First-principles data

Calculations on Zn0.8125Mg0.1875S0.125Se0.875/In0.75Al0.25P on GaAs(110) with HSE06+SOC yield a hole barrier from the first layer into the second of -0.668 eV, a computed first layer's gap of 2.563 eV and a computed second layer's gap of 1.926 eV.
With a dielectric-dependent hybrid+SOC, we obtain for the junction between KTaO₃ and BaZr₀.₅Ge₀.₅O₃, coherently strained to (001)-oriented GdScO₃ a hole barrier from the first layer into the second of 0.034 eV, a computed first layer's gap of 3.798 eV and a computed second layer's gap of 6.153 eV.
Calculations on the junction between InAs₀.₇₅Sb₀.₂₅ and CdSe, coherently strained to (110)-oriented CdSe with HSE06+SOC yield a hole barrier from the first layer into the second of 1.132 eV, a computed first layer's gap of 0.080 eV and a computed second layer's gap of 1.387 eV.
Calculations on the junction between β-Al₁.₂₅In₀.₂₅Ga₀.₅O₃ and β-Al₁.₅Ga₀.₅O₃, coherently strained to (2̄01)-oriented β-Al₁.₅Ga₀.₅O₃ with a dielectric-dependent hybrid+SOC (remark: this method failed a lab check: barrier for holes) yield a hole barrier from the first layer into the second of 0.377 eV.
With HSE06+SOC, we obtain for Al0.4375Ga0.5625N/In0.125Ga0.875N on ZnO(0001) (remark: this method failed a lab check: barrier for holes) a hole barrier from the first layer into the second of -0.277 eV.
Calculations on the junction between β-Al₁.₅In₀.₅O₃ and β-Al₁.₅In₀.₂₅Ga₀.₂₅O₃, coherently strained to (001)-oriented β-Al₁.₅In₀.₂₅Ga₀.₂₅O₃ with a dielectric-dependent hybrid+SOC (remark: this method failed a lab check: barrier for holes) yield a hole barrier from the first layer into the second of 0.096 eV.
Calculations on AlN/In0.0625Ga0.9375N on In0.1875Al0.8125N(0001) with HSE06+SOC (remark: this method failed a lab check: barrier for holes) yield a hole barrier from the first layer into the second of -0.547 eV.
With a dielectric-dependent hybrid+SOC, we obtain for the junction between YScO₃ and Sr₀.₅Pb₀.₅Sn₀.₂₅Ti₀.₇₅O₃, coherently strained to (001)-oriented SrTiO₃ a hole barrier from the first layer into the second of -0.971 eV, a computed first layer's gap of 6.835 eV and a computed second layer's gap of 2.719 eV.
With a dielectric-dependent hybrid+SOC, we obtain for Ba0.5Pb0.5ZrO3/BaZrO3 on Ba0.5Pb0.5ZrO3(001) a hole barrier from the first layer into the second of 0.706 eV, a computed first layer's gap of 4.388 eV and a computed second layer's gap of 5.237 eV.
With a dielectric-dependent hybrid+SOC, we obtain for KSbO3/Sr0.5Ca0.5TiO3 on Sr0.5Ca0.5TiO3(001) a hole barrier from the first layer into the second of -0.968 eV, a computed first layer's gap of 2.006 eV and a computed second layer's gap of 3.646 eV.
With HSE06+SOC, we obtain for the junction between In₀.₁₂₅Ga₀.₈₇₅N and Al₀.₂₅Ga₀.₇₅N, coherently strained to (0001)-oriented GaN (remark: this method failed a lab check: barrier for holes) a hole barrier from the first layer into the second of 0.308 eV.
Calculations on the junction between β-AlGaO₃ and β-Al₁.₂₅Ga₀.₇₅O₃, coherently strained to (2̄01)-oriented β-Al₁.₂₅Ga₀.₇₅O₃ with a dielectric-dependent hybrid+SOC (remark: this method failed a lab check: barrier for holes) yield a hole barrier from the first layer into the second of 0.099 eV.
Calculations on BiScO3/AgTaO3 on BiScO3(001) with a dielectric-dependent hybrid+SOC yield a hole barrier from the first layer into the second of 0.005 eV, a computed first layer's gap of 3.488 eV and a computed second layer's gap of 3.183 eV.
With a dielectric-dependent hybrid+SOC, we obtain for the junction between SrGeO₃ and LaAl₀.₂₅Ga₀.₇₅O₃, coherently strained to (001)-oriented SrGeO₃ a hole barrier from the first layer into the second of -0.133 eV, a computed first layer's gap of 2.571 eV and a computed second layer's gap of 5.509 eV.
With a dielectric-dependent hybrid+SOC, we obtain for the junction between YAl₀.₅In₀.₅O₃ and Sr₀.₅Pb₀.₅TiO₃, coherently strained to (001)-oriented SrTiO₃ a hole barrier from the first layer into the second of -1.421 eV, a computed first layer's gap of 6.376 eV and a computed second layer's gap of 2.535 eV.
With HSE06+SOC, we obtain for the junction between Al₀.₆₈₇₅Ga₀.₃₁₂₅N and Al₀.₉₃₇₅Ga₀.₀₆₂₅N, coherently strained to (0001)-oriented GaN (remark: this method failed a lab check: barrier for holes) a hole barrier from the first layer into the second of 0.078 eV.
Calculations on β-Al0.25Ga1.75O3/β-Al0.75Ga1.25O3 on β-Al0.75Ga1.25O3(010) with a dielectric-dependent hybrid+SOC (remark: this method failed a lab check: barrier for holes) yield a hole barrier from the first layer into the second of -0.008 eV.
With HSE06+SOC, we obtain for the junction between MgSe and InP, coherently strained to (110)-oriented InP a hole barrier from the first layer into the second of -1.381 eV, a computed first layer's gap of 3.533 eV and a computed second layer's gap of 1.384 eV.
Calculations on the junction between K₀.₅Ag₀.₅TaO₃ and Sr₀.₅Pb₀.₅SnO₃, coherently strained to (001)-oriented Sr₀.₅Pb₀.₅SnO₃ with a dielectric-dependent hybrid+SOC yield a hole barrier from the first layer into the second of -0.326 eV, a computed first layer's gap of 3.534 eV and a computed second layer's gap of 3.290 eV.
With a dielectric-dependent hybrid+SOC, we obtain for the junction between NaTaO₃ and K₀.₅Ag₀.₅NbO₃, coherently strained to (001)-oriented K₀.₅Ag₀.₅NbO₃ a hole barrier from the first layer into the second of -0.481 eV, a computed first layer's gap of 4.155 eV and a computed second layer's gap of 2.731 eV.
With a dielectric-dependent hybrid+SOC, we obtain for LaGa0.25Sc0.75O3/BaTiO3 on LaGa0.25Sc0.75O3(001) a hole barrier from the first layer into the second of -0.337 eV, a computed first layer's gap of 6.390 eV and a computed second layer's gap of 3.159 eV.
With a dielectric-dependent hybrid+SOC, we obtain for the junction between β-Al₀.₇₅In₀.₅Ga₀.₇₅O₃ and β-Al₁.₂₅Ga₀.₇₅O₃, coherently strained to (010)-oriented β-Ga₂O₃ (remark: this method failed a lab check: barrier for holes) a hole barrier from the first layer into the second of 0.104 eV.
Calculations on the junction between BaZr₀.₇₅Sn₀.₂₅O₃ and LaInO₃, coherently strained to (001)-oriented BaZr₀.₇₅Sn₀.₂₅O₃ with a dielectric-dependent hybrid+SOC yield a hole barrier from the first layer into the second of -0.361 eV, a computed first layer's gap of 5.434 eV and a computed second layer's gap of 4.679 eV.
Calculations on the junction between PbSnO₃ and Sr₀.₅Pb₀.₅SnO₃, coherently strained to (001)-oriented PbSnO₃ with a dielectric-dependent hybrid+SOC yield a hole barrier from the first layer into the second of 0.147 eV, a computed first layer's gap of 3.003 eV and a computed second layer's gap of 3.263 eV.